Simulation summary

Formula; Functional; Result
C2/m Ni3Sn4(100) on Pnma YScO3(100); r²SCAN+rVV10; "minimum distance across the interface d_min 1.85 Å; interface dipole potential step ΔV 0.812 eV"
cubic Fe(100)/tetragonal Sr2TiO4(001) interface; r²SCAN+rVV10; "minimum distance across the interface d_min 1.98 Å; interface dipole potential step ΔV 2.54 eV"
Pm-3m ScPd3(110) on F-43m BeTe(110); r²SCAN+rVV10; "minimum distance across the interface d_min 2.26 Å; interface dipole potential step ΔV -0.248 eV"
TaN(10-10) (P-62m)/triclinic Mg2V2O7(001) interface; r²SCAN+rVV10; minimum distance across the interface d_min 1.89 Å